First-principles data

Q: What does PET-MAD (a learned potential) give for a Σ3 twist (110) grain boundary in Mo with S in hole 1 and its roomy atom taken out and its tight atom taken out?
A: The segregation energy per defect is -1.57 eV and the excess volume is 0.971 Å.